When the reaction O-SiMe(OMe)2* + O3 → O-Si(OMe)2(OOOMe)* (oxidant's insertion; following O-H* + SiMe(OMe)3 → O-SiMe(OMe)2* + MeOH; the grafted Si is bonded to one O of the surface) on α-cristobalite SiO2(101) with 4.9 single silanols per nm² (1.63 nm² cell) is calculated with RPBE//r2SCAN+rVV10 (remark: not checked against measurements), the adsorption energy before reaction (negative if bound) is 0.04 eV.
When the etch step Cl(g) → Cl (on the site's own Si), with the surface's Ge-Si parted (the first reaction of Cl• near the Si-Si back bond of (*Ge)(*Si)SiCl2; once the site has reacted with 1 Cl2; Ge in place of one of the site's Si neighbours) on Si(100)-2×1 with the dangling bond of every dimer atom saturated by one Cl (cell area 1.18 nm²) is calculated with r2SCAN+rVV10 (remark: not checked against measurements; includes the strain of a crowded layer; without the halogen atom's spin-orbit coupling), the adsorption energy before reaction (negative if bound) is -0.43 eV and the reaction energy (from the separated reactants to the product) is -2.64 eV.